DFT-r2SCAN gives the (100) surface of LaScP2O2N4 (C2/c) a surface energy of 1.08 J/m².
DFT-r2SCAN gives the (310) surface of CaAgI3 (C2/c) a surface energy of 0.11 J/m².
DFT-r2SCAN gives a (110)-oriented surface of Co1 Fe2 Ni1 (Fm3̄m, No. 225) a surface energy of 2.12 J/m².
r2SCAN+rVV10 gives the (111) surface of CsI2Cl5 (P-1) a surface energy of 0.15 J/m².
DFT-r2SCAN predicts that the (100) surface of ZnSc8Ti9N18 (C2/m) has a surface energy of 1.37 J/m².
DFT-r2SCAN predicts that the (0001) surface of CoCrO3 (R-3) has a surface energy of 1.94 J/m².
DFT-r2SCAN gives a (100)-oriented surface of Ag1 As4 Ga1 Si2 (I4̄, No. 82) (remark: may be polar) a surface energy of 0.77 J/m².
DFT-r2SCAN predicts that a (0001)-oriented surface of O3 Sb1 Y1 (R3̄, No. 148) has a surface energy of 0.07 J/m².
r2SCAN+rVV10 predicts that a (011)-oriented surface of H2 O1 (C222₁, No. 20) (remark: perhaps lowered by a distortion) has a surface energy of 0.66 J/m². Measurements on H2 O1 (ice, P63/mmc) find a mean surface energy of 0.12 J/m² (273 K).
r2SCAN+rVV10 gives a (101̄2)-oriented surface of Sc2 Se3 Zr1 (P3̄m1, No. 164) a surface energy of 0.41 J/m².
DFT-r2SCAN predicts that a (101̄3)-oriented surface of Al1 O6 Sc1 Te1 (P3̄1c, No. 163) (remark: may be polar) has a surface energy of 1.61 J/m².
DFT-r2SCAN gives the (001) surface of MoRe2Os (Pmm2) a surface energy of 2.95 J/m².
DFT-r2SCAN gives a (121)-oriented surface of Al1 As4 Cu1 Ge1 Si1 (I4̄, No. 82) a surface energy of 0.83 J/m².
r2SCAN+rVV10 gives a (101̄)-oriented surface of Pb1 S5 (P2₁/m, No. 11) a surface energy of 0.21 J/m².
DFT-r2SCAN predicts that a (102)-oriented surface of Al3 As8 Ga5 (P4̄, No. 81) has a surface energy of 0.77 J/m².
r2SCAN+rVV10 predicts that a (001)-oriented surface of Hf1 S4 Se2 Zr1 (Pm, No. 6) has a surface energy of 0.17 J/m².
r2SCAN+rVV10 gives the (001) surface of CrVO2(OH)2 (Pm) (remark: may be polar) a surface energy of 0.72 J/m².
r2SCAN+rVV10 predicts that a (101)-oriented surface of Fe2 Nb2 Sn1 Te1 (P4̄m2, No. 115) (ISPIN = 1) (remark: may be polar) has a surface energy of 2.19 J/m².
r2SCAN+rVV10 gives a (123)-oriented surface of Te4 Tl2 Zn3 (Ibam, No. 72) a surface energy of 0.34 J/m².
DFT-r2SCAN gives a (011̄2)-oriented surface of alpha-Al₂O₃ a surface energy of 1.94 J/m². As measured, Al2O3 (R-3c) has a mean surface energy of 1 J/m² (from equilibrium with liquid nickel, sessile drop).
r2SCAN+D4 gives a (203)-oriented surface of Cd1 S2 Sb2 Se2 (C2/m, No. 12) a surface energy of 0.30 J/m².
DFT-r2SCAN gives the (001) surface of CaGd2ThAs4 (I4/mmm) a surface energy of 0.71 J/m².
DFT-r2SCAN predicts that a (010)-oriented surface of α-SnWO₄ has a surface energy of 0.34 J/m².
DFT-r2SCAN gives a (100)-oriented surface of Mg23 Sr6 Zn1 (Fm3̄m, No. 225) a surface energy of 0.66 J/m².
DFT-r2SCAN predicts that a (001)-oriented surface of Au1 Ca2 In8 (P4/mmm, No. 123) has a surface energy of 0.59 J/m².
DFT-r2SCAN predicts that a (213̄0)-oriented surface of Co1 Li2 Si3 (P6₃/mmc, No. 194) (ISPIN = 1) has a surface energy of 1.11 J/m².
DFT-r2SCAN predicts that a (210)-oriented surface of T1-Mo₅Si₃ has a surface energy of 2.61 J/m².
DFT-r2SCAN predicts that a (012)-oriented surface of Ir1 Na2 O6 Ta1 (P2₁/c, No. 14) has a surface energy of 1.33 J/m².
r2SCAN+rVV10 predicts that a (100)-oriented surface of K2 S3 Sn2 (I2₁3, No. 199) (remark: perhaps lowered by a distortion) has a surface energy of 0.44 J/m².
DFT-r2SCAN predicts that a (100)-oriented surface of N2 O5 Zr4 (Fmm2, No. 42) has a surface energy of 1.56 J/m².
DFT-r2SCAN gives a (210)-oriented surface of V1 W3 (Pm3̄n, No. 223) a surface energy of 3.40 J/m².
r2SCAN+rVV10 gives a (110)-oriented surface of Lu1 S2 (P4/nmm, No. 129) a surface energy of 0.73 J/m².